orthorhombic Zr3MoSi2 (space group Fmm2, #42)
functional: MACE-MPA-0 (machine-learned potential)
E_form: -0.62 eV atom⁻¹

hexagonal BaPd2 (space group P6/mmm, #191)
functional: MS-B86bl
E_form: -0.42 eV atom⁻¹

hexagonal Ti4AuGaC2 (space group P-6m2, #187)
functional: r2SCAN
E_form: -0.83 eV atom⁻¹

cubic SrAu4In (space group F-43m, #216)
functional: HSE06
remark: doubtful: it includes the strain energy of another functional's geometry
E_form: -0.42 eV atom⁻¹